Computed values

ordered AgInTe<sub>1.5</sub>Se<sub>0.5</sub> (C2)
functional: r²SCAN+D3(BJ)
formation energy per atom: -0.37 eV atom⁻¹

CuCd2GaSe4 (I-4), on the lattice of CuCd2GaS4
functional: hybrid DFT (HSE06)
calculated E<sub>g</sub>^dir: 1.696 eV

Fe<sub>2</sub>Ni<sub>3</sub>Au (P4/mmm)
functional: SevenNet-l3i5 (machine-learned potential)
elastic constant C<sub>44</sub>: 95.00 GPa
polycrystalline Poisson's ratio ν (Hill average): 0.380
v<sub>L</sub> (polycrystal): 4.923 km/s
transverse acoustic velocity v<sub>T</sub> in polycrystalline form: 2.164 km/s
θ<sub>D</sub> from elastic constants: 312.1 K

Zr<sub>6</sub>C<sub>2</sub>O (P-31m)
functional: DFT (r2SCAN)
formation energy per atom: -1.14 eV atom⁻¹